Computed values

Within rev-vdW-DF2, the reaction hfac* → CF2C(O)CHC(CF3)O* + F* on Al/Cu-terminated η2-CuAl(001) (axes b < c < a) (hfac: hexafluoroacetylacetonate) (remark: not checked against measurements) is found to have a reaction energy with each species adsorbed separately of -1.87 eV.
ring-opening reaction of cyclo[CCHCHCHCHCH]* to adsorbed CHCHCHCHCHC over Co(0001) was studied in harmonic transition-state theory on r2SCAN+rVV10//rev-vdW-DF2 (remark: the same calculation in rev-vdW-DF2 missed its lab check on barriers), where its log10(k1/s⁻¹), forward step, T = 200 °C equals 4.0, its log10(k1/s⁻¹), forward step, T = 300 °C equals 5.5 and its log10(k1/s⁻¹), forward step, T = 400 °C equals 6.6.
rutile-phase TiO2 containing 3 Sb and 1 Li in place of Ti atoms per 16 formula units (lowest arrangement found, stress-free, space group C2) was studied in r2SCAN+rVV10 (remark: not checked against measurements; the rutile cell can't hold a distortion that may lower it), where its O character of the VBM equals 0.99, its Ti weight at the conduction band minimum (CBM) equals 0.89 and its O weight at the conduction band minimum (CBM) equals 0.08.
The vacancy-phosphorus pair (V_C–P_Si) in 3C-SiC (No. 216) (3C polytype, charge +2, spin 1/2, about C3v symmetry, nucleus: Si with 4 C at 1.88 to 1.89 Å, 4.43 Å from the atom with the most spin, mean of 3 alike) was studied in HSE06, where its spin density integrated over the atom's Voronoi cell equals 0.002 electrons, its Ns↑ − Ns↓ in the atom's PAW sphere equals 0.001 electrons and its p-orbital spin population in the atom's PAW sphere equals 0.001 electrons.